First-principles data

- cubic ZnS(110)/cubic LaAlO3(110) heterojunction, fit 2: r2SCAN+rVV10 with HSE06 band edges valence band discontinuity ΔE_v (positive if higher in the film) 1.51 eV, conduction band discontinuity ΔE_c (positive if higher in the film) 0.0443 eV
- monoclinic Lu2WO6(001)/cubic BaSnO3(110) heterojunction: r2SCAN+rVV10 with HSE06 band edges valence band discontinuity ΔE_v (positive if higher in the film) -0.425 eV, conduction band discontinuity ΔE_c (positive if higher in the film) 1.73 eV
- rhombohedral InF3(0001)/rhombohedral GaF3(10-11) heterojunction: r2SCAN+rVV10 with HSE06 band edges valence band discontinuity ΔE_v (positive if higher in the film) 0.490 eV, conduction band discontinuity ΔE_c (positive if higher in the film) -0.834 eV
- Fm-3m SrCl2(111) on R-3m Bi2Te3(0001): r2SCAN+rVV10 with HSE06 band edges valence band discontinuity ΔE_v (positive if higher in the film) -2.46 eV, conduction band discontinuity ΔE_c (positive if higher in the film) 3.92 eV
- P-3m1 MgO2H2(0001) on C2/c SnNb2O6(100): r2SCAN+rVV10 with HSE06 band edges valence band discontinuity ΔE_v (positive if higher in the film) -0.676 eV, conduction band discontinuity ΔE_c (positive if higher in the film) 3.39 eV
- cubic SrF2(111)/cubic CuI(111)A heterojunction, fit 2: r2SCAN+rVV10 with HSE06 band edges valence band discontinuity ΔE_v (positive if higher in the film) -5.12 eV, conduction band discontinuity ΔE_c (positive if higher in the film) 1.39 eV
- rhombohedral NiTiO3(0001)/hexagonal CdSe(0001)A heterojunction: r2SCAN+rVV10 with HSE06 band edges valence band discontinuity ΔE_v (positive if higher in the film) -1.59 eV, conduction band discontinuity ΔE_c (positive if higher in the film) 1.12 eV
- monoclinic BiO2(111)/rhombohedral Th3N4(0001) heterojunction: r2SCAN+rVV10 with HSE06 band edges valence band discontinuity ΔE_v (positive if higher in the film) -1.82 eV, conduction band discontinuity ΔE_c (positive if higher in the film) -1.74 eV